First-principles data

BaSr3In2O6Cl2 [Pm] by r²SCAN+rVV10 -> net magnetization 0.00 Bohr magnetons per atom
Zr12BC6N5 [P-3m1] by PBEsol -> shear modulus 179 GPa, Young's modulus 431 GPa
Cu₅F₂LiNa₄O₆ [P2₁/m] by r2SCAN -> volume 11.5 Å3/atom
(111̄) Cs₁₁Ge₁₆Mg₂Na surface [P2₁] by r2SCAN (remark: may be polar) -> surface energy σ 0.22 J/m2
WFeSi [F-43m], (100) surface, no spin by r2SCAN (remark: may be polar) -> surface energy σ 3.44 J/m2
SSbTa₄ [Pmma] by r2SCAN -> density 11.80 g/cm3, decomposition energy ΔE_d (compound minus competing phases) 51 meV per atom, crystal binding energy relative to isolated atoms 6.64 eV per atom, Fermi-level density of states 0.41 per eV per atom
La₄Ni₃Pt [Pmm2] by r2SCAN -> surface energy weighted by Wulff facet area fractions 0.85 J/m2, fractional area of the dominant set of symmetry-equivalent faces on the Wulff polyhedron 29 %, equilibrium crystal shape (ECS) flatness 1.17, elongation of the equilibrium crystal habit 1.12, sphericity of the Wulff shape 0.92, E_form (5 nm NP) -0.347 eV per atom
AuBi₄Te₃ [R3̄m] by r²SCAN+D4 -> incompressibility 34 GPa
As₆K₃Ni₅Zn [Imm2] by r²SCAN+rVV10 -> shear modulus 23 GPa, Young's modulus 58 GPa
Cd₂Rh₃Sc₂ [I4/mmm] by r2SCAN -> incompressibility 118 GPa
K₂O₇Ti₃ [P2₁/m] by r2SCAN -> incompressibility 99 GPa
BaCNNb [P4/nmm] by r2SCAN -> incompressibility 93 GPa
(103) CoFe₂ surface [I4/mmm], slab: large by r2SCAN -> meta-GGA (r2SCAN) adsorption energy for *H -0.70 eV, meta-GGA (r2SCAN) adsorption energy for *N -0.94 eV, difference in adsorption energies (H minus N) at the r²SCAN level 0.24 eV
BaLaPdPt [Pmmn] by r²SCAN+rVV10 -> incompressibility 44 GPa
K2Pb3O4 [P1] by r2SCAN -> formation enthalpy -1.33 eV per atom
FeO₁₆Sn₃Ti₄ [Cmmm] by r²SCAN+U -> surface V_O formation energy -0.26 eV
(001) CoNaNi₂O₆ surface [C2/m], NSP calculation by r²SCAN+U+rVV10 -> surface energy σ 0.59 J/m2
AlFe₃Sc₂ [P6₃/mmc] by r2SCAN -> shear modulus 67 GPa, Young's modulus 166 GPa
(101̄) RhSn₄Y₄ surface [C2/m] by r2SCAN -> surface energy σ 0.99 J/m2
(011̄5) Al₃CuSc₂ surface [R3̄m] by r2SCAN -> WF 3.83 eV
Cu₅Hf₈Pb₂ [P4/mmm] by r2SCAN -> volume 19.6 Å3/atom
AgBi₂Te₄ [R3̄m] by r²SCAN+rVV10 -> incompressibility 41 GPa
NaCaNd3GeS4 [Cm] by HSE06 (remark: 4f levels left out) -> calculated E_gap 0.55 eV
Ga₂GeO₅ [P2/m] by r2SCAN -> incompressibility 127 GPa